Computed values

Formula  System  Functional  Remark  Result
sp²-bonded amorphous phase of BN  one Ar atom, diffusion bottleneck in a single cell, its center 2.09 Å from the closest atom of the guest-free glass, closest contact d(Ar–B) = 2.32 Å  rev-vdW-DF2 on r²SCAN+rVV10 geometries  not checked against measurements; the glass is a bond-switching model; bonds of the glass change; counted from a lower form of the glass; one of the path's saddles is unconfirmed, so the barrier may be too low  bottleneck energy of the easiest permeation path through the glass, relative to the permeant in vacuum 4.13 eV; energy barrier for diffusion along the easiest path through the glass (highest point minus lowest-energy site) 4.38 eV
a-SiOCN (11 at.% H, Si40O40N18C10H14 supercell)  one CO2 molecule  r²SCAN on r²SCAN+rVV10 geometries  not checked against measurements; the glass is a bond-switching model; for the intact gas, which may also react with the glass  energy barrier for permeation from the gas phase to the highest saddle point on the most favourable path through the glass, median across 5 simulation cells 0.97 eV; overall diffusion barrier along the optimal minimum-energy path (MEP) through the glass, referenced to the lowest-energy site (5-cell median) 1.21 eV
amorphous SiO2  one HCl molecule, at one cell's bottleneck, in a ring of 8 Si and 8 O atoms, centred 2.03 Å from the nearest atom of the undisturbed glass, closest contact H to O 1.91 Å  r²SCAN+rVV10  not checked against measurements; a learned potential made the glass  bottleneck energy of the easiest permeation path through the glass, relative to the permeant in vacuum 1.21 eV; energy barrier for diffusion along the easiest path through the glass (highest point minus lowest-energy site) 1.68 eV; ZPVE contribution to the permeation energy barrier 0.07 eV
Si27C18O45H54 supercell representing low-k OSG (SiCOH) with 2 terminal methyls per 3 Si  one N2 molecule, diffusion bottleneck in a single cell, its center 2.03 Å from the closest atom of the guest-free glass, closest contact d(N–H) = 2.57 Å  rev-vdW-DF2 on r²SCAN+rVV10 geometries  not checked against measurements; the glass is a bond-switching model; what the saddle joins is unconfirmed; one of the path's saddles is unconfirmed, so the barrier may be too low; the top is approximate, as no saddle converged  bottleneck energy of the easiest permeation path through the glass, relative to the permeant in vacuum 0.10 eV; energy barrier for diffusion along the easiest path through the glass (highest point minus lowest-energy site) 0.30 eV
amorphous SiCN:H with a hydrogen content of 21 at.% (simulation cell Si46N32C26H28)  one N2 molecule, at the bottleneck of one cell, ring of 9 Si, 4 C and 5 N atoms, centered 1.38 Å from the nearest atom of the unperturbed glass, shortest contact N–H 1.92 Å  PBE0-D3(BJ) on r²SCAN+rVV10 geometries  not checked against measurements; the glass is a bond-switching model; for the intact gas, which may also react with the glass  bottleneck energy of the easiest permeation path through the glass, relative to the permeant in vacuum 2.24 eV; energy barrier for diffusion along the easiest path through the glass (highest point minus lowest-energy site) 2.09 eV
Si36O75H6 model of amorphous SiO2 with a 1:6 OH-to-Si ratio  one H2 molecule, bottleneck of the migration path in one cell (ring of 9 Si, 9 O), centred 1.75 Å from the nearest unperturbed host atom, with a shortest contact of 2.06 Å between H and H  r²SCAN+rVV10  not checked against measurements; the glass is a bond-switching model  bottleneck energy of the easiest permeation path through the glass, relative to the permeant in vacuum 0.30 eV; energy barrier for diffusion along the easiest path through the glass (highest point minus lowest-energy site) 0.44 eV; ZPVE contribution to the permeation energy barrier 0.13 eV
PSG with a cation fraction P/(P + Si) of 1/9 (model Si32P4O74)  one Cl2 molecule, diffusion bottleneck of a single cell, in an Si9O9 ring, centered 1.74 Å from the closest atom of the guest-free glass, closest contact d(Cl–O) = 2.64 Å  r²SCAN+rVV10  not checked against measurements; the glass is a bond-switching model  bottleneck energy of the easiest permeation path through the glass, relative to the permeant in vacuum 1.45 eV; energy barrier for diffusion along the easiest path through the glass (highest point minus lowest-energy site) 1.87 eV; ZPVE contribution to the permeation energy barrier 0.04 eV
amorphous ZrO2  one N2 molecule, at one cell's bottleneck, in a ring of 6 Zr and 6 O atoms, centred 1.32 Å from the nearest atom of the undisturbed glass, closest contact N to O 2.09 Å  r²SCAN+rVV10  not checked against measurements; a learned potential made the glass; bonds of the glass change; for the intact gas, which may also react with the glass; a lower path may be missing  bottleneck energy of the easiest permeation path through the glass, relative to the permeant in vacuum 5.33 eV; energy barrier for diffusion along the easiest path through the glass (highest point minus lowest-energy site) 4.27 eV; ZPVE contribution to the permeation energy barrier 0.09 eV